First-principles data

At the r²SCAN level, Sc2MoO6 (P42/mnm) shows a density of 4.46 g/cm³, an energy above competing phases of 47 meV/atom and a cohesive energy of 6.46 eV/atom. At the r²SCAN level, Li2Ga3SbO8 (P4_332, #212) shows a density of 5.33 g/cm³, an energy above competing phases of 13 meV/atom and a cohesive energy of 4.68 eV/atom. At the r²SCAN level, K2Y2B2TeO10 (P2_1/c, #14) shows a density of 4.33 g/cm³, an energy above competing phases of -3 meV/atom and a cohesive energy of 5.77 eV/atom. At the r²SCAN level, CaRh2P2 (I4/mmm) shows a density of 6.57 g/cm³, an energy above competing phases of 33 meV/atom, a cohesive energy of 5.01 eV/atom and a states at Fermi level of 0.63 per eV per atom.